DFT results

crystal & symmetry & functional & E$_{form}$ [eV/atom] \\
\hline
CMg$_2$Na$_2$S & P4mm, tetragonal & PBEsol & -0.22 \\